Calculated properties

Q: What does r2SCAN+rVV10 give for the etch step (*O)2Si(CH3)2 + HF(g) + HF(g) → (*O)2SiF(CH3) + CH4(g) + HF(g) (HF replacing CH3, with a second HF as the proton's relay) on a-SiO2 with 4.1 Si-CH3 groups/nm² (at the Si that starts bonded to O at 1.64, O at 1.65, C at 1.84 and C at 1.85 Å, whose 1.85 Å bond breaks, 1.45 nm² cell) (remark: one patch of a glass that a learned potential made; one site of one small amorphous model; charges from the smooth valence density)?
A: The QTAIM charge of the reacting Si atom in the transition state is 3.01 e and the QTAIM charge of the reacting C atom in the transition state is -0.66 e.

Task: estimate the r2SCAN+rVV10 result for the reaction [C5H7O2]* + HfCl4 → Cl* + [C5H7O2]HfCl3 at a full inhibitor layer of acetylacetone (enol) (bound by Hacac + NH2* → C5H7O2* + NH3; 3.4 per nm²), less one molecule per cell, on non-crystalline Si3N4 with 4.3 surface NH2 and 4.3 surface NH per square nanometer (1.16 nm² cell) (remark: an unconfirmed saddle; one patch of a glass that a learned potential made; the slab has a lower form).
Answer: q_Bader of the reacting Si atom at the transition state 3.08 e, q_Bader of the reacting O atom at the transition state -1.31 e, q_Bader of the reacting Hf atom at the transition state 2.55 e and q_Bader of the reacting Cl atom at the transition state -0.67 e